DFT results

According to DFT (PBEsol), the (001) surface of NaP [P212121] (5.0 Å film) has a surface energy γ of 0.3 J/m^2.